HSE06 on r2SCAN+rVV10 geometries gives an isolated slab with 3 metal-atom layers built from bulk ferroelectric Pca21 Hf₀.₅Zr₀.₅O₂ in the (001) orientation (c as the polar axis, Hf layers alternating with Zr layers, 26 Å² surface cell with 1 H⁺ bound to the negative side and 1 OH⁻ to the positive side) (remark: not checked against measurements; the bare film is only metastable) an energy change from the bare film (per pair of charges put on the faces, taking up H2O, negative if favorable) of -3.142 eV.